DFT results

Crystal & Space group & Method & Remark & Mixing enthalpy with respect to C2/m HfTeS₄ and C2/m HfSeS₄ [meV atom⁻¹] \\
\hline
Hf₂S₈SeTe & P1̄ & r²SCAN+D3(BJ) & doubtful: the cell and its end members may not have kept one structure & 4.808 \\